Computed values

formula & system & functional & remark & result \\
\hline
Au segregated at the Σ9 (221)[11̄0] symmetric tilt grain boundary in fcc Cu & 0.77 nm² per solute atom & RPBE & only its sign in r2SCAN was checked against measurements & change in ideal work of separation per segregant atom, Rice-Wang thermodynamic model, segregant at its most favourable site on either fracture surface (negative if embrittling) -0.40 eV \\
O at the coincidence interface between Rh(111) and bilayer graphene & one solute atom per 0.81 nm², matched at 13:16 surface cells, rotated by 13.9°, graphene strained by -1.6% and -1.6% & RPBE+D4 & the same calculation in r2SCAN missed its lab check; an idealized interface, with no sites tried inside the graphene & ΔW_sep per solute atom (Rice-Wang), solute on the Rh fracture surface, negative for embrittlement -0.45 eV \\
P substituting for Si at the (211) twin boundary in C11b MoSi2 & one solute atom per 0.85 nm² & RPBE & not checked against measurements & change in ideal work of separation per segregant atom, Rice-Wang thermodynamic model, segregant at its most favourable site on either fracture surface (negative if embrittling) -0.75 eV \\
hcp-Ru STGB (112̄1)[11̄00] with Cl solute & 0.84 nm² per solute atom & RPBE & only its sign in r2SCAN was checked against measurements & effect of solute on work of separation, per solute atom, Rice-Wang (positive = cohesion-enhancing, negative = embrittling), without solute rearrangement to other surface sites -4.81 eV \\
Ag at the bcc Mo Σ5 (310)[001] symmetric tilt GB & 0.78 nm² per solute atom & RPBE & only its sign in r2SCAN was checked against measurements & change in ideal work of separation per segregant atom, Rice-Wang thermodynamic model, segregant at its most favourable site on either fracture surface (negative if embrittling) -1.86 eV \\
interstitial O at the metastable form of the coincidence interface of C54 TiSi2(001) with N-terminated TiN(111) & a single solute atom per 1.38 nm², 7:19 in-plane cell ratio, misoriented by 4.2°, TiN strained -3.1%/-3.6%, shortest axis taken as a and longest as c & r2SCAN & this method missed its lab check; an idealized interface, with no sites tried inside the TiN; the clean interface may be only metastable; the fracture surfaces are metastable; the host has moments that may be an artifact; the conductor would break within itself first & Rice-Wang change in cleavage work per impurity atom (negative when embrittling), impurity left on the TiSi₂ side of the cleaved interface -2.38 eV; solute effect on work of separation, ΔW_sep per unit area, solute on the TiSi₂ cleavage surface -0.28 J/m^2 \\
interstitial O at the coincidence interface of tetragonal MoSi2(110) with bcc Ta(110) & interfacial solute density of one atom per 1.06 nm², 3:7 surface cells in coincidence at 24.7°, tantalum layer strained by 1.4% and -3.1% & PBEsol & the same calculation in r2SCAN missed its lab check; an idealized interface, with no sites tried inside the Ta; the conductor would break within itself first & ΔW_sep per solute atom (Rice-Wang), solute on the Ta fracture surface, negative for embrittlement -1.15 eV \\
Al_Si at the (011) twin boundary in C54 TiSi₂ & one solute atom per 1.13 nm², Miller indices for the setting with short a, intermediate b and long c & r2SCAN & not checked against measurements; the fracture surfaces are metastable & change in ideal work of separation per segregant atom, Rice-Wang thermodynamic model, segregant at its most favourable site on either fracture surface (negative if embrittling) -0.27 eV; change in the Griffith work of interfacial separation due to the solute (most stable site on either fracture surface) -0.04 J/m^2; surface segregation energy from a substitutional site in bulk TiSi₂, solute at its most stable site on either fracture surface (negative if bound) -0.26 eV \\
substitutional Cl on Al sites at the Al₃Sc(111)/TiN(111) interface (Ti-terminated TiN) & A = 0.87 nm² per solute, coincidence lattice of 1:4 surface meshes, azimuthal rotation 0°, TiN strained by -3.4% and -3.4% & RPBE & the same calculation in r2SCAN missed its lab check; an idealized interface, with no sites tried inside the TiN; the conductor would break within itself first & Rice-Wang change in cleavage work per impurity atom (negative when embrittling), impurity left on the Al₃Sc side of the cleaved interface -2.68 eV \\
titanium segregated at the Ru(0001)∥Ta-terminated WC-type TaN(0001) coincidence interface & A = 1.01 nm² per solute, coincidence lattice of 16:13 surface meshes, azimuthal rotation 13.9°, TaN strained by 2.2% and 2.2% & PBEsol & the same calculation in r2SCAN missed its lab check; an idealized interface, with no sites tried inside the TaN; the conductor would break within itself first & Rice-Wang change in cleavage work per impurity atom (negative when embrittling), impurity left on the TaN side of the cleaved interface 1.22 eV \\
interstitial F atom at the Σ5 (210)[001] symmetric tilt boundary of fluorite-structured NiSi₂ & 1.30 nm² per solute atom & r2SCAN & not checked against measurements; the cut leaves faces that lie above the crystal's plain ones & change in ideal work of separation per segregant atom, Rice-Wang thermodynamic model, segregant at its most favourable site on either fracture surface (negative if embrittling) -2.02 eV; change in the Griffith work of interfacial separation due to the solute (most stable site on either fracture surface) -0.25 J/m^2; surface segregation energy from an interstitial site in bulk NiSi₂, solute at its most stable site on either fracture surface (negative if bound) -4.15 eV \\
N interstitial at the coincidence interface between tetragonal WSi₂(110) and Ta-terminated TaN(0001) (WC structure) & A = 0.71 nm² per solute, coincidence lattice of 4:9 surface meshes, azimuthal rotation 0.2°, TaN strained by 3.1% and 2.3% & r2SCAN & this method missed its lab check; an idealized interface, with no sites tried inside the TaN; the host has moments that may be an artifact; the conductor would break within itself first & Rice-Wang change in cleavage work per impurity atom (negative when embrittling), impurity left on the TaN side of the cleaved interface -1.81 eV; solute effect on work of separation, ΔW_sep per unit area, solute on the TaN cleavage surface -0.41 J/m^2 \\